DFT results

Rb$_8$In$_{27}$Sb$_{19}$ in No. 146, temperature: 150 | r²SCAN+rVV10 | largest eigenvalue of κ$_{lat}$ (r2SCAN, phonon BTE, T = 150 K): 0.76 W m-1 K-1 | average lattice thermal conductivity κ$_L$ at 150 K without isotope scattering (Boltzmann transport equation, r2SCAN): 0.73 W m-1 K-1 | r2SCAN BTE 4ph share of heat-carrying phonon scattering at T = 150 K: 14.3 % | κ-weighted median phonon MFP (r2SCAN, BTE, 150 K): 52.6 nm | κ$_{lat}$ along the a axis at 150 K from the phonon Boltzmann equation in r2SCAN: 0.71 W m-1 K-1 | κ$_L$ along b at 150 K (r2SCAN, phonon BTE): 0.71 W m-1 K-1
In$_2$Se$_3$ in No. 8, carriers: both | HSE06 with spin-orbit coupling where it matters, averaged at 300 K, over all directions | average hole effective mass (HSE06): 0.81 m_e
KBaBiHgO$_6$ in No. 216 | r2SCAN | volume per atom: 15 Å³/atom
Ba$_2$ZnN$_2$ in No. 139 | HSE06 | calculated minimum direct band gap: 1.39 eV | calculated density: 5.43 g/cm^3 | energy relative to competing phases: -14 meV per atom